DFT results

When amorphous B43Al32Si25 oxide is calculated with r2SCAN+rVV10 (remark: a learned potential made the glass; the cells have voids), the phonon heat capacity C_v(100 K) in the harmonic approximation is 0.291 J/g·K, the phonon heat capacity C_v(150 K) in the harmonic approximation is 0.451 J/g·K, the phonon heat capacity C_v(200 K) in the harmonic approximation is 0.591 J/g·K, the phonon heat capacity C_v(250 K) in the harmonic approximation is 0.710 J/g·K, the phonon heat capacity C_v(300 K) in the harmonic approximation is 0.811 J/g·K and the phonon heat capacity C_v(400 K) in the harmonic approximation is 0.968 J/g·K.
We ran r2SCAN+rVV10 on amorphous germanium-silicon-selenium-sulfur (41 at.% Ge, 25 at.% Si, 29 at.% Se and 5 at.% S) (remark: a learned potential made the glass) and found that its phonon heat capacity C_v(500 K) in the harmonic approximation is 0.391 J/g·K and its phonon heat capacity C_v(600 K) in the harmonic approximation is 0.396 J/g·K.
When amorphous silicon-tellurium-selenium (40 at.% Si, 8 at.% Te and 52 at.% Se) is calculated with r2SCAN+rVV10 (remark: a learned potential made the glass), the phonon heat capacity C_v(500 K) in the harmonic approximation is 0.380 J/g·K and the phonon heat capacity C_v(600 K) in the harmonic approximation is 0.386 J/g·K.
When amorphous antimony-tellurium-selenium (22 at.% Sb, 65 at.% Te and 13 at.% Se) is calculated with r2SCAN+rVV10 (remark: a learned potential made the glass), the phonon heat capacity C_v(500 K) in the harmonic approximation is 0.206 J/g·K and the phonon heat capacity C_v(600 K) in the harmonic approximation is 0.207 J/g·K.
When amorphous Si24Ca14.1O62 is calculated with r2SCAN+rVV10 (remark: a learned potential made the glass), the phonon heat capacity C_v(500 K) in the harmonic approximation is 0.920 J/g·K and the phonon heat capacity C_v(600 K) in the harmonic approximation is 0.970 J/g·K.
When amorphous Sn15.8Al10.8Si5In4.3O64.2 is calculated with r2SCAN+rVV10 (remark: a learned potential made the glass), the phonon heat capacity C_v(100 K) in the harmonic approximation is 0.173 J/g·K, the phonon heat capacity C_v(150 K) in the harmonic approximation is 0.269 J/g·K, the phonon heat capacity C_v(200 K) in the harmonic approximation is 0.348 J/g·K, the phonon heat capacity C_v(250 K) in the harmonic approximation is 0.410 J/g·K, the phonon heat capacity C_v(300 K) in the harmonic approximation is 0.457 J/g·K and the phonon heat capacity C_v(400 K) in the harmonic approximation is 0.521 J/g·K.
When amorphous Si24Zn14.1O62 is calculated with r2SCAN+rVV10 (remark: a learned potential made the glass), the phonon heat capacity C_v(100 K) in the harmonic approximation is 0.260 J/g·K, the phonon heat capacity C_v(150 K) in the harmonic approximation is 0.383 J/g·K, the phonon heat capacity C_v(200 K) in the harmonic approximation is 0.481 J/g·K, the phonon heat capacity C_v(250 K) in the harmonic approximation is 0.562 J/g·K, the phonon heat capacity C_v(300 K) in the harmonic approximation is 0.627 J/g·K and the phonon heat capacity C_v(400 K) in the harmonic approximation is 0.725 J/g·K.
When aluminum barium silicon strontium oxynitride glass (Ba/(Al+Ba+Si+Sr) = 0.25, Si/(Al+Ba+Si+Sr) = 0.16, Sr/(Al+Ba+Si+Sr) = 0.05, N/(N+O) = 0.12) is calculated with r2SCAN+rVV10 (remark: a learned potential made the glass), the phonon heat capacity C_v(500 K) in the harmonic approximation is 0.629 J/g·K and the phonon heat capacity C_v(600 K) in the harmonic approximation is 0.658 J/g·K.
We ran r2SCAN+rVV10 on amorphous H50Si32N18 at 1.859 g/cm³ (remark: a learned potential made the glass) and found that its phonon heat capacity C_v(100 K) in the harmonic approximation is 0.314 J/g·K, its phonon heat capacity C_v(150 K) in the harmonic approximation is 0.491 J/g·K, its phonon heat capacity C_v(200 K) in the harmonic approximation is 0.661 J/g·K, its phonon heat capacity C_v(250 K) in the harmonic approximation is 0.821 J/g·K, its phonon heat capacity C_v(300 K) in the harmonic approximation is 0.964 J/g·K and its phonon heat capacity C_v(400 K) in the harmonic approximation is 1.19 J/g·K.
We ran r2SCAN+rVV10 on amorphous Ge38Sb23Se39 (remark: a learned potential made the glass) and found that its phonon heat capacity C_v(100 K) in the harmonic approximation is 0.206 J/g·K, its phonon heat capacity C_v(150 K) in the harmonic approximation is 0.243 J/g·K, its phonon heat capacity C_v(200 K) in the harmonic approximation is 0.261 J/g·K, its phonon heat capacity C_v(250 K) in the harmonic approximation is 0.270 J/g·K, its phonon heat capacity C_v(300 K) in the harmonic approximation is 0.275 J/g·K and its phonon heat capacity C_v(400 K) in the harmonic approximation is 0.281 J/g·K.
When amorphous La20.2Al12Hf10.7O32N25.1 is calculated with r2SCAN+rVV10 (remark: a learned potential made the glass), the phonon heat capacity C_v(500 K) in the harmonic approximation is 0.380 J/g·K and the phonon heat capacity C_v(600 K) in the harmonic approximation is 0.392 J/g·K.
When amorphous Ge42S38Te20 is calculated with r2SCAN+rVV10 (remark: a learned potential made the glass), the phonon heat capacity C_v(100 K) in the harmonic approximation is 0.228 J/g·K, the phonon heat capacity C_v(150 K) in the harmonic approximation is 0.281 J/g·K, the phonon heat capacity C_v(200 K) in the harmonic approximation is 0.310 J/g·K, the phonon heat capacity C_v(250 K) in the harmonic approximation is 0.327 J/g·K, the phonon heat capacity C_v(300 K) in the harmonic approximation is 0.338 J/g·K and the phonon heat capacity C_v(400 K) in the harmonic approximation is 0.349 J/g·K.
We ran r2SCAN+rVV10 on amorphous Si30.3Zr5.9B3.2O27.3N33.3 (remark: a learned potential made the glass) and found that its phonon heat capacity C_v(500 K) in the harmonic approximation is 0.836 J/g·K and its phonon heat capacity C_v(600 K) in the harmonic approximation is 0.893 J/g·K.
We ran r2SCAN+rVV10 on amorphous In80Al11Sn9 oxide (remark: a learned potential made the glass) and found that its phonon heat capacity C_v(100 K) in the harmonic approximation is 0.166 J/g·K, its phonon heat capacity C_v(150 K) in the harmonic approximation is 0.243 J/g·K, its phonon heat capacity C_v(200 K) in the harmonic approximation is 0.303 J/g·K, its phonon heat capacity C_v(250 K) in the harmonic approximation is 0.347 J/g·K, its phonon heat capacity C_v(300 K) in the harmonic approximation is 0.378 J/g·K and its phonon heat capacity C_v(400 K) in the harmonic approximation is 0.418 J/g·K.
We ran r2SCAN+rVV10 on amorphous Hf68Zr17Al10Si5 oxide (remark: a learned potential made the glass) and found that its phonon heat capacity C_v(500 K) in the harmonic approximation is 0.377 J/g·K and its phonon heat capacity C_v(600 K) in the harmonic approximation is 0.390 J/g·K.
We ran r2SCAN+rVV10 on amorphous Si35.6Al1.9O39.4N23.1 (remark: a learned potential made the glass) and found that its phonon heat capacity C_v(500 K) in the harmonic approximation is 0.966 J/g·K and its phonon heat capacity C_v(600 K) in the harmonic approximation is 1.03 J/g·K.
We ran r2SCAN+rVV10 on amorphous antimony-selenium (26 at.% Sb and 74 at.% Se) (remark: a learned potential made the glass) and found that its phonon heat capacity C_v(100 K) in the harmonic approximation is 0.211 J/g·K, its phonon heat capacity C_v(150 K) in the harmonic approximation is 0.242 J/g·K, its phonon heat capacity C_v(200 K) in the harmonic approximation is 0.255 J/g·K, its phonon heat capacity C_v(250 K) in the harmonic approximation is 0.263 J/g·K, its phonon heat capacity C_v(300 K) in the harmonic approximation is 0.267 J/g·K and its phonon heat capacity C_v(400 K) in the harmonic approximation is 0.271 J/g·K.
When amorphous Ta58Ge25Zn9Al8 oxide is calculated with r2SCAN+rVV10 (remark: a learned potential made the glass), the phonon heat capacity C_v(500 K) in the harmonic approximation is 0.414 J/g·K and the phonon heat capacity C_v(600 K) in the harmonic approximation is 0.430 J/g·K.
We ran r2SCAN+rVV10 on amorphous La27.7Hf10.2O62 (remark: a learned potential made the glass) and found that its phonon heat capacity C_v(500 K) in the harmonic approximation is 0.348 J/g·K and its phonon heat capacity C_v(600 K) in the harmonic approximation is 0.355 J/g·K.
When amorphous B29Ca17O41N13 is calculated with r2SCAN+rVV10 (remark: a learned potential made the glass), the phonon heat capacity C_v(500 K) in the harmonic approximation is 1.05 J/g·K and the phonon heat capacity C_v(600 K) in the harmonic approximation is 1.12 J/g·K.
When amorphous silicon-arsenic-tellurium-sulfur (14 at.% Si, 9 at.% As, 71 at.% Te and 6 at.% S) is calculated with r2SCAN+rVV10 (remark: a learned potential made the glass), the phonon heat capacity C_v(100 K) in the harmonic approximation is 0.178 J/g·K, the phonon heat capacity C_v(150 K) in the harmonic approximation is 0.203 J/g·K, the phonon heat capacity C_v(200 K) in the harmonic approximation is 0.216 J/g·K, the phonon heat capacity C_v(250 K) in the harmonic approximation is 0.224 J/g·K, the phonon heat capacity C_v(300 K) in the harmonic approximation is 0.229 J/g·K and the phonon heat capacity C_v(400 K) in the harmonic approximation is 0.234 J/g·K.
When amorphous Ga27.2Zn16O56.8 is calculated with r2SCAN+rVV10 (remark: a learned potential made the glass), the phonon heat capacity C_v(500 K) in the harmonic approximation is 0.578 J/g·K and the phonon heat capacity C_v(600 K) in the harmonic approximation is 0.598 J/g·K.
When amorphous Zr23.1Mg15.4O61.5 is calculated with r2SCAN+rVV10 (remark: a learned potential made the glass), the phonon heat capacity C_v(100 K) in the harmonic approximation is 0.196 J/g·K, the phonon heat capacity C_v(150 K) in the harmonic approximation is 0.321 J/g·K, the phonon heat capacity C_v(200 K) in the harmonic approximation is 0.420 J/g·K, the phonon heat capacity C_v(250 K) in the harmonic approximation is 0.492 J/g·K, the phonon heat capacity C_v(300 K) in the harmonic approximation is 0.544 J/g·K and the phonon heat capacity C_v(400 K) in the harmonic approximation is 0.608 J/g·K.
We ran DFT (r2SCAN) on amorphous Fe30Ni30Co28Zr12 (remark: a learned potential made the glass) and found that its phonon heat capacity C_v(100 K) in the harmonic approximation is 0.235 J/g·K, its phonon heat capacity C_v(150 K) in the harmonic approximation is 0.309 J/g·K, its phonon heat capacity C_v(200 K) in the harmonic approximation is 0.345 J/g·K, its phonon heat capacity C_v(250 K) in the harmonic approximation is 0.364 J/g·K, its phonon heat capacity C_v(300 K) in the harmonic approximation is 0.376 J/g·K and its phonon heat capacity C_v(400 K) in the harmonic approximation is 0.387 J/g·K.
We ran r2SCAN+rVV10 on amorphous As12Te50Se38 (remark: a learned potential made the glass) and found that its phonon heat capacity C_v(500 K) in the harmonic approximation is 0.240 J/g·K and its phonon heat capacity C_v(600 K) in the harmonic approximation is 0.241 J/g·K.
When amorphous silicon-oxygen-hydrogen (71 at.% Si, 10 at.% O and 19 at.% H, mass density 2.207 g cm⁻³) is calculated with r2SCAN+rVV10 (remark: a learned potential made the glass), the phonon heat capacity C_v(500 K) in the harmonic approximation is 0.952 J/g·K and the phonon heat capacity C_v(600 K) in the harmonic approximation is 0.992 J/g·K.
When amorphous Zr22Si8Ba4.9O65 is calculated with r2SCAN+rVV10 (remark: a learned potential made the glass), the phonon heat capacity C_v(100 K) in the harmonic approximation is 0.189 J/g·K, the phonon heat capacity C_v(150 K) in the harmonic approximation is 0.286 J/g·K, the phonon heat capacity C_v(200 K) in the harmonic approximation is 0.361 J/g·K, the phonon heat capacity C_v(250 K) in the harmonic approximation is 0.418 J/g·K, the phonon heat capacity C_v(300 K) in the harmonic approximation is 0.460 J/g·K and the phonon heat capacity C_v(400 K) in the harmonic approximation is 0.517 J/g·K.
When amorphous Al29.1Ta5.2Zr3O62.7 is calculated with r2SCAN+rVV10 (remark: a learned potential made the glass), the phonon heat capacity C_v(100 K) in the harmonic approximation is 0.176 J/g·K, the phonon heat capacity C_v(150 K) in the harmonic approximation is 0.297 J/g·K, the phonon heat capacity C_v(200 K) in the harmonic approximation is 0.402 J/g·K, the phonon heat capacity C_v(250 K) in the harmonic approximation is 0.487 J/g·K, the phonon heat capacity C_v(300 K) in the harmonic approximation is 0.554 J/g·K and the phonon heat capacity C_v(400 K) in the harmonic approximation is 0.646 J/g·K.
We ran DFT (r2SCAN) on iron-hafnium-boron glass (78 at.% Fe, 8 at.% Hf and 14 at.% B) (remark: a learned potential made the glass) and found that its phonon heat capacity C_v(500 K) in the harmonic approximation is 0.400 J/g·K and its phonon heat capacity C_v(600 K) in the harmonic approximation is 0.406 J/g·K.
When amorphous BN:H (49 at.% B, 21 at.% N and 30 at.% H, mass density 2.272 g cm⁻³) is calculated with r2SCAN+rVV10 (remark: a learned potential made the glass), the phonon heat capacity C_v(500 K) in the harmonic approximation is 1.73 J/g·K and the phonon heat capacity C_v(600 K) in the harmonic approximation is 1.94 J/g·K.
When amorphous germanium-arsenic-selenium (34 at.% Ge, 21 at.% As and 45 at.% Se) is calculated with r2SCAN+rVV10 (remark: a learned potential made the glass), the phonon heat capacity C_v(500 K) in the harmonic approximation is 0.322 J/g·K and the phonon heat capacity C_v(600 K) in the harmonic approximation is 0.324 J/g·K.
When an amorphous solid of 55.4% SiO2, 44.6% CaO by moles is calculated with r2SCAN+rVV10 (remark: a learned potential made the glass), the phonon heat capacity C_v(500 K) in the harmonic approximation is 0.909 J/g·K and the phonon heat capacity C_v(600 K) in the harmonic approximation is 0.956 J/g·K.